First-principles data

I-copper tungsten selenide was studied in r²SCAN+SOC (remark: The undoped crystal's own electrons and holes change the coefficient by 10 μV/K or more up to 10¹⁸ per cm³ at 900 K, and the second set's often at heavier doping and lower temperature too. Those values hang on the gap, and on giving electrons and holes the same relaxation time. r2SCAN usually makes a gap too narrow. HSE06 gives these bands a gap of 1.89 eV), where its intrinsic a-axis conductivity normalised by the relaxation time τ at 900 K equals 0.0044 ×10¹⁸ per Ω m s and its c-axis electrical conductivity per relaxation time σ/τ of the undoped material at 900 K equals 0.0017 ×10¹⁸ per Ω m s.